ScRuP [P-62m, #189], wavelength: 633, thickness: 10 by r2SCAN+rVV10, for the best-conducting or the mean polarisation => lowest plasmon energy for the electric field along the most conductive direction or averaged over directions 20.48 eV, interband onset energy (interband ε₂ = 1, best-conducting or average polarisation) 0.39 eV